{"compound": "clean Ru(0001) surface", "system": "reaction Si(OH)(OtBu)3 → C12H27O4Si* + H* (by O-H scission; Si(OH)(OtBu)3 = tris(tert-butoxy)(hydroxy)silane), 1.01 nm² supercell, gas pressure 10 Pa", "method": "transition-state theory on r²SCAN+rVV10", "remark": "this method missed its lab check on sticking probabilities; crowded by its periodic images; with estimated vibrations", "lg(r_net / s⁻¹) per site, competing pathways excluded, T = 150 °C": 4.2, "lg(r_net / s⁻¹) per site, competing pathways excluded, T = 250 °C": 4.2, "lg(r_net / s⁻¹) per site, competing pathways excluded, T = 350 °C": 4.1, "lg(r_net / s⁻¹) per site, competing pathways excluded, T = 450 °C": 4.1}